According to r²SCAN, Mn substituting for Co at the Σ9 (221)[1-10] symmetric tilt grain boundary in fluorite CoSi2 (most stable site, one solute atom per 1.27 nm²) (remark: a lower, rearranged form isn't counted) has a r_min(Mn–Si) measured from the solute of 2.31 Å, a r_min(Mn–Co) measured from the solute of 2.62 Å, a QTAIM charge of the Mn solute of 0.05 e, a magnetic moment of the Mn solute (Hirshfeld) of 1.94 μB and a Mn solute Voronoi volume of 12.7 Å^3.